First-principles data

At the r²SCAN level, PbZrO3 [Pbam] shows a first moment of the normalized lead partial phonon density of states of 71 cm^-1, a first moment of the normalized zirconium partial phonon density of states of 220 cm^-1 and a first moment of the normalized oxygen partial phonon density of states of 359 cm^-1.
At the r2SCAN+U level, SrCrF4 [I4/mcm] shows a first moment of the normalized strontium partial phonon density of states of 150 cm^-1, a first moment of the normalized chromium partial phonon density of states of 237 cm^-1 and a first moment of the normalized fluorine partial phonon density of states of 270 cm^-1.
According to r2SCAN+U, SrFeP2O7 [P21/c] has a first moment of the normalized strontium partial phonon density of states of 129 cm^-1, a first moment of the normalized iron partial phonon density of states of 199 cm^-1, a first moment of the normalized phosphorus partial phonon density of states of 642 cm^-1 and a first moment of the normalized oxygen partial phonon density of states of 514 cm^-1.
According to r²SCAN, La3CuSnS7 [P63] has a first moment of the normalized lanthanum partial phonon density of states of 105 cm^-1, a first moment of the normalized copper partial phonon density of states of 137 cm^-1, a first moment of the normalized tin partial phonon density of states of 149 cm^-1 and a first moment of the normalized sulfur partial phonon density of states of 230 cm^-1.
At the r²SCAN level, BaLa2F8 [C2/m] shows a first moment of the normalized barium partial phonon density of states of 106 cm^-1, a first moment of the normalized lanthanum partial phonon density of states of 138 cm^-1 and a first moment of the normalized fluorine partial phonon density of states of 247 cm^-1.
At the r2SCAN+rVV10 level, Sr2CuCl6 [P21/c] shows a first moment of the normalized strontium partial phonon density of states of 108 cm^-1, a first moment of the normalized copper partial phonon density of states of 150 cm^-1 and a first moment of the normalized chlorine partial phonon density of states of 166 cm^-1.
At the r2SCAN+U level, layered LiCoO2 shows a first moment of the normalized lithium partial phonon density of states of 357 cm^-1, a first moment of the normalized cobalt partial phonon density of states of 359 cm^-1 and a first moment of the normalized oxygen partial phonon density of states of 511 cm^-1.
At the r2SCAN+rVV10 level, HfS2 [R-3m] shows a first moment of the normalized hafnium partial phonon density of states of 112 cm^-1 and a first moment of the normalized sulfur partial phonon density of states of 265 cm^-1.